First-principles data

transition-state theory on HSE06-D3(BJ)//r²SCAN+rVV10 predicts that the reaction Ru(tmm)(CO)3 → RuC7H6O3* (in which the surface's O-H bond parts; Ru(tmm)(CO)3 = tricarbonyl(trimethylenemethane)ruthenium) on hydroxyl-covered (-111) face of monoclinic-phase HfO2 with 2.3 singly coordinated and 2.3 bridging OH species per nm² (1.31 nm² cell, gas at 10 Pa) (remark: r2SCAN+rVV10 missed its lab check on sticking probabilities; the product can fall back, so it assumes a further step that takes 1 s) has a log10(net TOF / s⁻¹) at 150 °C, without competing reactions of -4.6, a log10(net TOF / s⁻¹) at 250 °C, without competing reactions of -6.6, a log10(net TOF / s⁻¹) at 350 °C, without competing reactions of -8.0 and a log10(net TOF / s⁻¹) at 450 °C, without competing reactions of -9.0.